DFT results

[GGA-PBEsol] α-cristobalite SiO2(101) slab bearing 4.9 single silanols (≡Si-OH) per square nanometer of surface, band of the antisymmetric Si-N stretch of N bonded to two C and Si (mixed with the symmetric N-C stretch of CH3 bonded to N; one mode per cell) at the reacting site after the step O-SiMe3* + SiH(NMe2)3 → O-SiH(NMe2)2* + SiMe3(NMe2) (earlier: SiMe3(NMe2) binds at O-H and loses NMe2 as HNMe2), simulation cell of 1.6 nm² (remark: the product may have lower forms): mean length of the stretching bonds = 1.731 Å
[r²SCAN+rVV10] a shorted capacitor of wurtzite Al0.67Sc0.33N (0001) on Mo(110) and under W(110), 8 cation planes thick, ordered alloy with zigzag chains of the rarer cation, bcc Mo and bcc W strained to fit the film, abrupt single-domain model, polarized toward the top interface, at the interface that the polarization points toward (remark: not checked against measurements): areal density of contacts from the film's Al to the electrode's W = 19.3 per nm², shortest length of contacts from the film's Al to the electrode's W = 2.77 Å, mean length of contacts from the film's Al to the electrode's W = 3.03 Å, areal density of contacts from the film's Sc to the electrode's W = 18.1 per nm², shortest length of contacts from the film's Sc to the electrode's W = 2.78 Å, mean length of contacts from the film's Sc to the electrode's W = 3.53 Å
[r²SCAN+rVV10] single Pb atom on freestanding 1H-phase MoSe2 monolayer with both Se atoms removed from each of two neighbouring columns, at the relaxed adatom position: Bader charge of Pb = 0.52 e, Hirshfeld moment of Pb = 0.00 μB, net spin moment = 0.0 μB, shortest Pb-Mo distance = 2.91 Å
[PBEsol ΔSCF on r²SCAN+rVV10 geometries] OH-terminated anatase TiO2(001) (4.7 terminal OH nm⁻²), surface Ti atom (bonded to 6 O; 1.6 Å below the adsorbate-free surface's top heavy atom) beside reacted MeSO3H (split into CH3O3S (on Ti) and H (on O)), adsorbed at an areal density of 0.78/nm² (remark: its lab check passed, but had no case like this; the real surface's full reconstruction is left out; its calibration, in a metal, may not carry over; other products may be lower; less sure for a transition metal in a compound): core-level Ti 2p3/2 binding energy (from the vacuum level of the adsorbate-free surface, calibrated to one measured line) = 462.88 eV
[r2SCAN meta-GGA] Ga-Zn-O in the amorphous phase (Ga:Zn at. ratio 2:1), O atom (bonded to 2 Ga and 2 Zn; to 1 Ga and 2 Zn without the defect; 3.30 Å from the defect) at an O vacancy (charge 0; the missing O was bonded to 3 Ga; nearest metals Ga at 1.3 Å, Ga at 1.8 Å, Ga at 2.9 Å, Zn at 3.4 Å and Ga at 3.5 Å) (remark: not checked against measurements; a learned potential made the glass; includes a lasting rearrangement of the glass; with the core hole its sign may differ): initial-state O 1s binding-energy shift (relative to its element's mean in the defect-free film) = -0.23 eV, initial-state O 1s binding-energy shift (relative to the same atom without the defect) = 0.04 eV
[r²SCAN ΔSCF on HSE06 geometries] amorphous HfO2 on amorphous InGa3Zn2O8, O atom (bonded to 3 Hf at 2.07 to 2.20 Å and 1 In at 2.45 Å; 2.5 Å from the defect's centre; 0.6 Å into the amorphous HfO2 from the interface) at an O vacancy (charge 0; 2.0 Å into the amorphous HfO2 from the interface) in a stack (remark: atoms' shifts narrowly missed their lab check; one small model of the interface; this charge may be bound only by the small cell): core-level O 1s binding-energy shift (relative to the same atom without the defect) = 0.05 eV
[r²SCAN+rVV10] polar o-phase (Pca21) Hf0.5Zr0.5O2 (111) layer between two grounded Rh (111) contacts, 6 cation planes thick, ordered alloy, fcc Rh strained to fit the film, abrupt single-domain model, polarization counted from cubic fluorite, with 1/2 O removed and 1/2 F added for each outermost cation at its top interface, polarized toward the top interface, at the interface that the polarization points toward (remark: not checked against measurements): greatest height of the film's O beyond its outermost cations = 0.71 Å
[GGA-PBEsol] bare Ru(0001) surface, band of the antisymmetric C-H stretch of CH2 bonded to C and three Ru (one mode per cell) at the reacting site after the step ZnEt* → Zn* + Et* (earlier: ZnEt2 dissociates at its bond to Et), simulation cell of 1.0 nm² (remark: not checked against measurements; the product may have lower forms): infrared intensity (per cell, field normal to the surface) = 0.1 km/mol
[ωB97M-V//ωB97X-D3(BJ)] gas-phase dissociation Hf(OMe)4(PMe3) → Hf(OMe)4 + PMe3 (remark: not checked against measurements): bond dissociation energy at 0 K = 0.49 eV
[r²SCAN with semicore states] Ga-Zn-O in the amorphous phase (Ga:Zn at. ratio 1:2), Ga atom (bonded to 5 O at 1.81 to 2.21 Å), defect-free, melt-quenched sample 7 (remark: such values missed their lab check; a learned potential made the glass): quadrupole coupling C_Q of ⁷¹Ga = 25.1 MHz
[B2GP-PLYP-D3(BJ)//ωB97X-D3(BJ)] gas-phase fragmentation BCl2(hmds) → BCl2 + hmds, hmds: bis(trimethylsilyl)amido (remark: not checked against measurements): bond dissociation energy at 0 K = 5.66 eV
[r²SCAN+rVV10] bare (001) surface of monoclinic ZrO2, etch step *ZrBr2 + HBr(g) → *ZrBr2-Br + H (on 1 O), where Br is shared with Zr (HBr splitting its H-Br bond; once the site has reacted with 2 HBr), in-plane cell area of 1.07 nm² (remark: not checked against measurements; other bonds change too; the product isn't quite the equation's; the surface is metastable, as it has a lower form): reaction energy (from the separated reactants to the product) = 0.60 eV
[HSE06 on r²SCAN geometries] amorphous phase of In-Ga-Zn-O with 2:1:3 cation stoichiometry, In atom (bonded to 6 O; 3.74 Å from the defect) at an O vacancy with one H 2.6 Å away (charge -1; as H on metal; the missing O was bonded to 3 In and 1 Zn; the metals nearest to the vacant site are In at 1.8 Å, Zn at 2.3 Å, In at 2.3 Å, In at 2.6 Å and Zn at 2.8 Å) (remark: such values missed their lab check, which had only other elements; a learned potential made the glass; it may ionize in a larger cell; metals trap two of the electrons, and in HSE06 such forms are almost never as stable as charge +1): quadrupole coupling C_Q of ¹¹⁵In = -217 MHz
[rev-vdW-DF2] clean 2×1-reconstructed Si(001) surface, band of the symmetric Sn-H stretch of SnH2 bonded to Ge (one mode per cell) at the reacting site after the step SnH4(g) → SnH3* + H* (at neighbouring atoms of two dimers in one row (bare Si and bare Ge)), simulation cell of 2.4 nm² (remark: the product may have lower forms): mean length of the stretching bonds = 1.736 Å
[r2SCAN meta-GGA] amorphous In-Ga oxide (In:Ga = 3:1), O atom (bonded to 1 In and 2 Ga; 3.26 Å from the defect) at interstitial H (charge -1; as a hydroxyl; nearest metals Ga at 2.7 Å, Ga at 2.7 Å, In at 2.8 Å, In at 2.8 Å and Ga at 3.2 Å) (remark: not checked against measurements; a learned potential made the glass; metals trap two of the electrons, and in HSE06 such forms are almost never as stable as charge +1; includes a lasting rearrangement of the glass; without the cell's charged background, about 0.2 eV higher per unit of positive charge; with the core hole its sign may differ): initial-state O 1s binding-energy shift (relative to its element's mean in the defect-free film) = 0.55 eV, initial-state O 1s binding-energy shift (relative to the same atom without the defect) = 0.12 eV
[r²SCAN+rVV10] Ge(110) surface covered with adsorbed hydrogen, reaction Si2H6(g) + H* → Si2H5* + H2(g) (exchange with a surface group; the molecule's Si atom gives one of its own H atoms to the leaving group, and takes the surface's) at a surface Ge atom, surface supercell of 1.36 nm²: length of the new Si-Ge bond in the product = 2.39 Å, length of the new Si-H bond in the product = 1.49 Å
[rev-vdW-DF2] β-Si3N4(0001) (NH2: 6.0 nm⁻², NH: 6.0 nm⁻²), band of the symmetric N-C stretch of CH3 bonded to N (2 modes per cell) at the reacting site after the step N-H* + HfCp(NMe2)3 → N-Hf(C5H5)(NMe2)2* + HNMe2, simulation cell of 1.5 nm² (remark: not checked against measurements; the product may have lower forms): infrared intensity (per cell, field normal to the surface) = 11 km/mol
[r²SCAN+rVV10] a-Y2Si2O7, one triplet O2 molecule, lowest-energy site in one cell, centered 2.44 Å from the nearest atom of the pristine glass, shortest contact O–Y 2.51 Å (remark: not checked against measurements; a learned potential made the glass; the search can miss sites where the gas takes an electron or reacts): solution energy (from the free gas, negative if bound) = 0.19 eV, zero-point correction to the solution energy = 0.06 eV
[r2SCAN meta-GGA] sphalerite (ZnS), S vacancy, charge 0, atom: Zn with 3 S at 2.26 Å, 2.7 Å from the defect (remark: the vacancy's electrons may be shared out unevenly): Bader charge of Zn (ground state) = 0.89 e, change in the Bader charge of Zn (from the perfect crystal) = -0.05 e
[r2SCAN meta-GGA] amorphous phase of In-Ga-Zn-O with 10:1:1 cation stoichiometry, O atom (bonded to 3 In; 3.03 Å from the defect) at an O vacancy with one H 3.6 Å away (charge -1; as H on metal; the missing O was bonded to 3 In and 1 Zn; the metals nearest to the vacant site are In at 1.7 Å, In at 2.0 Å, In at 2.3 Å, In at 3.5 Å and In at 3.9 Å) (remark: such values missed their lab check; a learned potential made the glass; it may ionize in a larger cell; metals trap two of the electrons, and in HSE06 such forms are almost never as stable as charge +1): quadrupole coupling C_Q of ¹⁷O = 2.80 MHz, field-gradient asymmetry η = 0.35
[dielectric-dependent range-separated hybrid r²SCAN] Zn adsorbed on free-standing single-layer 2H-WSe2 (remark: a charge is only barely stable): most stable charge with Fermi level in mid gap = 0.00 e, highest stable charge = 1 e, lowest stable charge = 0.00 e
[r2SCAN meta-GGA] Co [#225], Ti-Ti pair (Ti on Co's site), FM pair in a 108-site supercell, 4.98 Å apart, on sites 4.97 Å apart, 1 host neighbour(s) in common (remark: this method missed its lab check on indium's pairs in Cu and Ag; r2SCAN overstates cobalt's moment): binding energy (positive if they attract) = 0.041 eV
[r²SCAN with HSE06 band edges] ordered Ga0.25Al0.75P [#215], B interstitial, ordered alloy (remark: a lower state may be missing; an unsure finite-size correction): transition level above valence band (+3/+1) = 0.40 eV, transition level below conduction band (+3/+1) = 1.91 eV
[r²SCAN+rVV10//rev-vdW-DF2] adsorbed CH3CHOH on a molybdenum (110) surface already covered with 1.7 ethylbenzene molecules per square nanometer, 1.75 nm² cell, PhEt: ethylbenzene (remark: the same calculation in rev-vdW-DF2 missed its lab check on clean surfaces; the search may have missed a lower arrangement of the layer; the clean surface's cell may differ in width): change in adsorption energy from the clean surface (positive if weaker) = 0.25 eV
[LAK on r²SCAN geometries] amorphous phase of In-Ga-Zn-O with 1:3:6 cation stoichiometry, Zn atom (with a share of the trapped electrons; neighbours O at 1.92, 1.92 and 2.33 Å; nearest metal Zn at 2.45 Å; 4.58 Å from the defect) at interstitial H (charge -1; as a hydroxyl; nearest metals Zn at 2.4 Å, Ga at 2.4 Å, Zn at 2.5 Å, Zn at 2.6 Å and Ga at 2.6 Å) (remark: such values missed their lab check; a learned potential made the glass; metals trap two of the electrons, and in HSE06 such forms are almost never as stable as charge +1; includes a lasting rearrangement of the glass): quadrupole coupling C_Q of ⁶⁷Zn = 34.0 MHz, field-gradient asymmetry η = 0.47
[rev-vdW-DF2] reaction Zr(CH3CH(CH2)CH3)Br3* → Zr(CH3C(CH2)CH3)Br3* + H* on Al-terminated D023-ZrAl3(110) (remark: this method puts whole depositions too far uphill): reaction energy (each species adsorbed separately) = 0.03 eV
[HSE06 ΔSCF on r²SCAN geometries] ordered Hf0.5Zr0.5O2 [#7], F-Y pair (F(O)–Y(Zr)), polar orthorhombic phase, Hf and Zr in alternate (001) planes, charge 0, on the O site with 2 Zr at 2.04 to 2.16 Å and 1 Hf at 2.13 Å, atom: F with 1 Hf at 2.17 Å, 1 Y at 2.20 Å, 1 Zr at 2.26 Å and 6 O at 2.41 to 2.79 Å, part of the defect (remark: such values missed their lab check, which had only other elements): core-level F 1s binding-energy shift (relative to F on O's site at charge +1) = -0.14 eV
[harmonic transition-state theory on RPBE//rev-vdW-DF2] WO2Cl2(a) → WO2Cl(a) + Cl(a) on Si-terminated t-WSi2(112) predosed to a coverage of 5.6 I atoms/nm², A = 1.24 nm² (remark: the saddle has no imaginary mode on a rigid slab; the surface itself rearranges; counts from the reactant's rearranged layer; the top may be too high, as its layer is in a higher form than the reactant's; may include a further rebuilding of the surface; may be too fast, as any rise to the separated fragments isn't counted): log10 of the reaction probability per collision from the gas (300 °C, if the layer doesn't block it) = -24.5
[r²SCAN ΔSCF on r²SCAN+rVV10 geometries] (001)-oriented monoclinic HfO2 after surface hydroxylation (7.6 × 10¹⁴ OH/cm² in bridging sites), surface Hf atom (bonded to 6 O, and to O of the adsorbate; 1.1 Å below the adsorbate-free surface's top heavy atom) beside intact adsorbed acetylacetone (enol), adsorbed at an areal density of 0.95/nm² (remark: its lab check passed, but had no case like this; its calibration, in a metal, may not carry over; at best metastable, as a reacted form is lower; less sure for a transition metal in a compound): core-level Hf 4f7/2 binding energy (from the vacuum level of the adsorbate-free surface, calibrated to one measured line) = 21.41 eV
[DD-PBE0 on HSE06 geometries] wurtzite AlN [P63mc], Ti on Al's site next to Y on Al's site, charge -1, spin 1, about Cs symmetry, nucleus: Al with 4 N at 1.89 to 1.92 Å, 2.85 Å from the atom with the most spin (remark: the isotropic part lacks core polarization): isotropic ²⁷Al hyperfine coupling a = 2.59 MHz, axial ²⁷Al hyperfine coupling b (A∥ = a + 2b) = 0.54 MHz
[LAK with a full core hole on r²SCAN geometries] amorphous phase of In-Ga-Zn-O with 4:1:1 cation stoichiometry, O atom (neighbours Zn at 2.00 Å (which has 4 O), In at 2.14 Å (6 O), In at 2.18 Å (6 O), In at 2.18 Å (5 O)), pristine, quenched model 5, 1 eV broadening, energies calibrated against the measured ZnO peak (remark: not checked against measurements; a learned potential made the glass): peak cross-section of the O K-edge absorption (1st of 3 peaks) = 0.78 Mb, peak cross-section of the O K-edge absorption (2nd of 3 peaks) = 0.75 Mb, peak cross-section of the O K-edge absorption (3rd of 3 peaks) = 0.76 Mb
[DD-PBE0 on HSE06 geometries] 4H-SiC [#186], F-Sc pair (F(C)–Sc(Si)), polytype: 4H, defect charge: +1, total spin: 1/2, C site: hexagonal, Si site: quasi-cubic, approx. defect point group: Cs: net spin on all the C atoms = 0.24 electrons, net spin on all the F atoms = 0.11 electrons, net spin on all the Sc atoms = 0.10 electrons, net spin on all the Si atoms = 0.56 electrons